{"formula": "Ti2ReRu", "sg": "Fm-3m", "xc": "PBE", "mass density [g/cm³]": 10.68, "mean nearest-neighbour (NN) spacing [Å]": 2.684, "cell parameter a [Å]": 6.199, "avg. NN distance at the Ti site (8 neighbors) [Å]": 2.684}
{"formula": "Pt2Ru2GeSi3", "sg": "Pm", "case": "+1.5% biaxial strain in the (001) plane", "xc": "r²SCAN", "longest center-to-vertex distance in the Si coordination polyhedron [Å]": 2.810, "strain perpendicular to the (001) plane [%]": -1.237}